compound	system	method	remark	result
bare RuAl(110) surface	ordered monolayer of the thiol C11H22S (R-SH → RS* + ½ H2, R = undec-10-enyl), surface density 3.99 molecules per nm², 1 in each cell	rev-vdW-DF2	r2SCAN+rVV10's magnetism here may be an artefact	number of gauche dihedrals in the tail chains 0 per cell; average number of bonds to the surface 2 per molecule; average S–Ru bond length (molecule–surface) 2.34 Å
clean α-Al2O3(1-102) surface	ordered monolayer of the sulfonic acid C12H26O3S (R-SO3H → RSO3* + H*, R = dodecyl, H* on a surface anion), surface density 4.11 molecules per nm², 1 in each cell	rev-vdW-DF2	-	number of gauche dihedrals in the tail chains 0 per cell; average number of bonds to the surface 2 per molecule; average O–Al bond length (molecule–surface) 1.92 Å
bare Pt(111) surface	ordered monolayer of the phosphonic acid C6H6F9O3P (R-PO(OH)2 → RPO3H* + ½ H2, R = 1H,1H,2H,2H-perfluorohexyl), surface density 3.75 molecules per nm², 1 in each cell	rev-vdW-DF2	-	number of gauche dihedrals in the tail chains 0 per cell; average number of bonds to the surface 2 per molecule; average O–Pt bond length (molecule–surface) 2.17 Å
Si(111), with one OH on each top Si atom	ordered monolayer of the silanetriol C12H28O3Si (O-H* + R-Si(OH)3 → O-Si(OH)2R* + H2O, R = dodecyl), surface density 3.91 molecules per nm², 2 in each cell	rev-vdW-DF2	the silanes aren't cross-linked	number of gauche dihedrals in the tail chains 0 per cell; average number of bonds to the surface 1 per molecule; average Si–O bond length (molecule–surface) 1.68 Å
bare Co(0001) surface	ordered monolayer of the carboxylic acid C12H24O3 (R-COOH → RCOO* + ½ H2, R = 11-hydroxyundecyl), surface density 5.44 molecules per nm², 2 in each cell	rev-vdW-DF2	-	number of gauche dihedrals in the tail chains 0 per cell; average number of bonds to the surface 2.5 per molecule; average O–Co bond length (molecule–surface) 2.04 Å
clean rutile SnO2(110) slab	ordered monolayer of the phosphonic acid C11H23O3P (R-PO(OH)2 → RPO3H* + H*, R = undec-10-enyl, H* on a surface anion), surface density 4.66 molecules per nm², 2 in each cell	rev-vdW-DF2	sensitive to the slab's thickness; not every molecule is bonded to the surface; protons moved, so the layer isn't quite the equation's product	number of gauche dihedrals in the tail chains 0 per cell; average number of bonds to the surface 1 per molecule; average O–Sn bond length (molecule–surface) 2.12 Å
bare AlN(10-10) surface	ordered monolayer of the alcohol C18H38O (R-OH → RO* + H*, R = octadecyl, H* on a surface anion), surface density 4.32 molecules per nm², 2 in each cell	rev-vdW-DF2	-	number of gauche dihedrals in the tail chains 0 per cell; average number of bonds to the surface 1 per molecule; average O–Al bond length (molecule–surface) 1.75 Å
bare Ir(111)	ordered monolayer of the carboxylic acid C7H5F9O2 (R-COOH → RCOO* + ½ H2, R = 1H,1H,2H,2H-perfluorohexyl), 3.14 molecules per nm², 2 per cell	rev-vdW-DF2	-	number of gauche dihedrals in the tail chains 0 per cell; average number of bonds to the surface 2 per molecule; average O–Ir bond length (molecule–surface) 2.10 Å
bare CoSi2(111), ending in a Si-Co-Si trilayer	ordered monolayer of the thiol C4H10S (R-SH → RS* + ½ H2, R = butyl), surface density 3.28 molecules per nm², 2 in each cell	rev-vdW-DF2	-	number of gauche dihedrals in the tail chains 0 per cell; average number of bonds to the surface 2 per molecule; average S–Si bond length (molecule–surface) 2.21 Å; average S–Co bond length (molecule–surface) 2.33 Å
bare Rh(111) surface	ordered monolayer of the carboxylic acid C12H25NO2 (R-COOH → RCOO* + ½ H2, R = 11-aminoundecyl), surface density 5.36 molecules per nm², 1 in each cell	rev-vdW-DF2	-	number of gauche dihedrals in the tail chains 0 per cell; average number of bonds to the surface 2 per molecule; average O–Rh bond length (molecule–surface) 2.08 Å
bare Re(0001) surface	ordered monolayer of the phosphonic acid C10H6F17O3P (R-PO(OH)2 → RPO3H* + ½ H2, R = 1H,1H,2H,2H-perfluorodecyl), surface density 3.81 molecules per nm², 1 in each cell	rev-vdW-DF2	-	number of gauche dihedrals in the tail chains 0 per cell; average number of bonds to the surface 3 per molecule; average O–Re bond length (molecule–surface) 2.30 Å
bare Al(111) surface	ordered monolayer of the phosphonic acid C12H27O3P (R-PO(OH)2 → RPO3* + H2, R = dodecyl), surface density 3.63 molecules per nm², 1 in each cell	rev-vdW-DF2	-	number of gauche dihedrals in the tail chains 0 per cell; average number of bonds to the surface 3 per molecule; average O–Al bond length (molecule–surface) 1.85 Å